{"compound": "bare Co(0001)", "system": "reaction [C6H17N2Si]* + Ru(EtCp)2 → EtCp* + [C6H17N2Si]Ru(EtCp)* (Ru(EtCp)2 = bis(ethylcyclopentadienyl)ruthenium) at a full inhibitor layer of bis(dimethylamino)dimethylsilane (bound by SiMe2(NMe2)2 → SiC6H17N2* + ½ H2; 0.7 per nm²), 1.47 nm² cell", "method": "optB88-vdW//r2SCAN+rVV10", "remark": "not checked against measurements", "reaction energy before product desorption, relative to the separated reactants [eV]": -0.04}
{"compound": "the reaction CH2CHCHCHCHCH* → CH2CHCHCCHCH* + H* on Cu(111)", "method": "optB88-vdW//rev-vdW-DF2", "remark": "not checked against measurements", "energy of reaction with all species adsorbed separately [eV]": 0.56}
{"compound": "Al(N(CH₃)₂)2* + TiCl₄* → Al(N(CH₃)₂)2Cl* + TiCl₃* on the Al-terminated γ-TiAl(110) surface", "method": "RPBE//rev-vdW-DF2", "remark": "this method puts whole depositions too far uphill; may include the slab's own magnetism", "energy of reaction with all species adsorbed separately [eV]": 0.12}
{"compound": "reaction H2* → 2 H* on Ru(0001) precovered with 1.3 cymene per nm²", "system": "1.59 nm² cell, cymene: p-cymene", "method": "rev-vdW-DF2", "remark": "not checked against measurements; an adsorbed state may be short-lived", "energy of reaction with all species adsorbed separately [eV]": -0.84}
{"compound": "clean (110) surface of molybdenum", "system": "reaction MoO2Br2 → MoO2Br* + Br* at a full inhibitor layer of bis(dimethylamino)dimethylsilane (bound by SiMe2(NMe2)2 → SiC6H17N2* + ½ H2; 2.0 per nm²), less one molecule per cell,, 1.54 nm² supercell", "method": "r2SCAN+rVV10", "remark": "not checked against measurements; other bonds change too", "reaction energy before product desorption, relative to the separated reactants [eV]": -6.30}
{"compound": "amorphous Si3N4 with 4.3 NH2 and 4.3 NH per nm²", "system": "reaction NH2* + Hthd → thd* + NH3 (Hthd = 2,2,6,6-tetramethyl-3,5-heptanedione (enol)), 2.33 nm² cell", "method": "optB88-vdW//r2SCAN+rVV10", "remark": "not checked against measurements; its edge-sharing tetrahedra may be unusually reactive; one patch of a glass that a learned potential made; the slab has a lower form", "energy of the separated products relative to the separated reactants [eV]": -0.61}
{"compound": "the reaction AlCl3* → AlCl2* + Cl* on Al/Co-terminated CoAl(110)", "method": "RPBE//rev-vdW-DF2", "remark": "this method puts whole depositions too far uphill", "energy of reaction with all species adsorbed separately [eV]": -0.29}
{"compound": "Au(111) + 7.7 F nm⁻² (terrace)", "system": "etch step *AuF + *F → AuF2(g) (the Au is an adatom, and takes F from the terrace), 1.16 nm² surface cell", "method": "rev-vdW-DF2//r2SCAN+rVV10", "remark": "not checked against measurements; its electronic state is in doubt; the initial surface has a lower form; the open-shell product is less sure", "energy of reaction with the products at infinite separation [eV]": 0.67}
{"compound": "H₂(ads) → 2 H(ads) on Ir(111) with 13.6 preadsorbed F atoms per nm²", "system": "surface cell area 1.03 nm²", "method": "optB88-vdW//rev-vdW-DF2", "remark": "not checked against measurements", "energy of reaction with all species adsorbed separately [eV]": -0.05}
{"compound": "amorphous Si4O5N2", "system": "reaction Si-O + NH3 → Si-NH2 + H-O of one molecule with one Si-O bond, at one 1.65 Å bond picked for a low transition state, with the attacked Si bonded to 2 O and 2 N, and the leaving O to 2 Si at an angle of 91° to the bond", "method": "PBE0-D3(BJ) on r2SCAN+rVV10 geometries", "remark": "the same calculation in r2SCAN+rVV10 missed its lab check on reaction energies; a learned potential made the glass", "reaction energy relative to the gas-phase molecule and the pristine glass (negative = exothermic) [eV]": -0.52}
{"compound": "reaction Ti(N(CH3)2)2(NH2)Cl* → Ti(N(CH3)2)2Cl* + NH2* on N/Ti-terminated TiN(100)", "method": "RPBE//rev-vdW-DF2", "remark": "this method puts whole depositions too far uphill", "energy of reaction with all species adsorbed separately [eV]": 1.07}
{"compound": "reaction Mo((CH3)3CNH)((CH3)3CN)(NH)* + H* → Mo((CH3)3CN)(NH)* + (CH3)3CNH2* on Mo/N-terminated β-Mo2N(001)", "method": "r2SCAN+rVV10//rev-vdW-DF2", "remark": "this method puts whole depositions too far uphill; the program warned about an electronic state", "energy of reaction with all species adsorbed separately [eV]": 0.19}
{"compound": "reaction NiH(tmeda)Cl* + H* → Ni(tmeda)Cl* + H2* on Ni(111)", "system": "tmeda: tetramethylethylenediamine", "method": "RPBE//rev-vdW-DF2", "remark": "this method puts whole depositions too far uphill", "energy of reaction with all species adsorbed separately [eV]": 0.72}
{"compound": "reaction cyclo[CH2CH2CH2CH2CH2CH2]* → cyclo[CH2CH2CH2CH2CH2CH]* + H* on Si-terminated TiSi(210) (axes b < c < a)", "method": "optB88-vdW//rev-vdW-DF2", "remark": "not checked against measurements", "energy of reaction with all species adsorbed separately [eV]": 0.48}
{"compound": "hydrogen transfer from adsorbed CH₃N to the Si-terminated HfSi(210) surface (b < c < a setting) to form adsorbed CH₂N", "method": "optB88-vdW//rev-vdW-DF2", "remark": "not checked against measurements", "energy of reaction with all species adsorbed separately [eV]": 0.60}
{"compound": "amorphous Al3O3N", "system": "reaction Al-O + H2O → Al-OH + H-O of one molecule with one Al-O bond, at one 1.79 Å bond picked as typical, with the attacked Al bonded to 2 O and 2 N, and the leaving O to 3 Al at angles of 89° and 131° to the bond", "method": "r2SCAN+rVV10", "remark": "this method missed its lab check on reaction energies; a learned potential made the glass; other bonds change too; the search is unsure in glasses with a metal; the attacked bond doesn't fully break", "reaction energy relative to the gas-phase molecule and the pristine glass (negative = exothermic) [eV]": 0.82}
{"compound": "MoI₄* → MoI₃* + I* on the Si-terminated tetragonal MoSi₂(112) surface", "method": "rev-vdW-DF2", "remark": "this method puts whole depositions too far uphill", "energy of reaction with all species adsorbed separately [eV]": -1.92}
{"compound": "reaction AlH(Cp)* → AlH* + (Cp)* on Al/Ni-terminated NiAl(110)", "method": "rev-vdW-DF2", "remark": "this method puts whole depositions too far uphill", "energy of reaction with all species adsorbed separately [eV]": 0.26}
{"compound": "hydroxylated (101) face of α-cristobalite (SiO₂) bearing 4.9 Q³ silanols per nm²", "system": "etch step (*O)3TiF + HF(g) + H2O(g) → (*O)2TiF2···*OH + H2O(g) (HF adding across the Ti-O back bond, with H2O as the proton's relay; Ti in place of the reacting Si atom), 1.63 nm² surface cell", "method": "HSE06-D3(BJ)//r2SCAN+rVV10", "remark": "not checked against measurements", "energy of the separated products relative to the separated reactants [eV]": -0.54, "ΔE_r for the most favorable site identified (isolated reactants → isolated products) [eV]": -0.81, "energy change on forming the adsorbed products from the separated reactants [eV]": -1.32}
{"compound": "reaction cyclo[CH(SiCl₂)CHCHCHCH]* → cyclo[CH(SiCl)CHCHCHCH]* + Cl* on Si-terminated Mo₃Si(110)", "method": "r2SCAN+rVV10//rev-vdW-DF2", "remark": "not checked against measurements", "energy of reaction with all species adsorbed separately [eV]": 0.36}
{"compound": "the reaction CH3CH* → CH3C* + H* on Rh(111)", "method": "optB88-vdW//rev-vdW-DF2", "remark": "not checked against measurements", "energy of reaction with all species adsorbed separately [eV]": -0.76}
{"compound": "*SiF₃ → *SiF₂ + *F on C54-TiSi₂(111) (Si-terminated)", "method": "r2SCAN+rVV10//rev-vdW-DF2", "remark": "not checked against measurements", "energy of reaction with all species adsorbed separately [eV]": 0.57}
{"compound": "the reaction CH3C(CH)C(CH2)CH2* → CH3C(C)C(CH2)CH2* + H* on Al-terminated RuAl(100)", "method": "r2SCAN+rVV10//rev-vdW-DF2", "remark": "not checked against measurements", "energy of reaction with all species adsorbed separately [eV]": 0.90}
{"compound": "non-crystalline HfO₂ with 6.7 surface OH groups per square nanometer", "system": "reaction O-H* + HfI4 → O-HfI3* + HI at a full inhibitor layer of ethanol (bound by EtOH + OH* → C2H5O* + H2O; 5.9 per nm²), 1.19 nm² supercell", "method": "ωB97M-V//r2SCAN+rVV10", "remark": "not checked against measurements; one patch of a glass that a learned potential made; the separated products may be too high", "energy of the separated products relative to the separated reactants [eV]": -0.77}